Formula, Symmetry, System, Functional, Remark, Result, observed
CdHgS2, P3m1, 3 + 3 superlattice, r²SCANh, -, calculated E_g 0.98 eV, -
Cs4BaSr3Bi4, I-42m, -, PBE0+SOC, -, shear modulus (VRH average) 6.29 GPa; Hill-averaged Young's modulus 16.30 GPa; highest Γ-point phonon frequency of the simulation cell 131.5 cm^-1; energy relative to the composition-weighted average of CsSrBi and CsBaBi in their P4/nmm forms 2.838 meV per atom; ν (Hill average) 0.295; polycrystalline longitudinal sound velocity 2.145 km/s, -
V2NbTa2N5, P3m1, -, PBEsol, -, lowest zone-center optical phonon frequency (negative if imaginary) 92.77 cm^-1, -
Mg3PbSSe3, Pmm2, -, HSE06, -, calculated minimum direct band gap 2.357 eV, -
MnNaSb, P4/nmm, -1.5% uniaxial strain along [100], WC, -, highest spin moment of any atom 3.912 Bohr magnetons, "unstrained MnNaSb (PbFCl type, P4/nmm): ordered moment 4.08 μB (for Mn, extrapolated to 0 K)"
Mo5Sc, C2/m, at 12 GPa, r²SCAN, -, atomic volume 15.4 A^3/atom, -
CdAg2GeSe2Te2, Fmm2, -, HSE12s, doubtful, direction-averaged hole mass m_h (harmonic mean) 0.215 m₀, -
CrMo2W, F-43m, -, LDA, -, polycrystalline longitudinal sound velocity 6.136 km/s; v_t (polycrystal) 3.220 km/s; Debye temperature derived from elastic moduli 443.3 K, -